Computed values

monoclinic ZnGa8Al2 (No. 12) by r2SCAN => volume 17.7 A^3/atom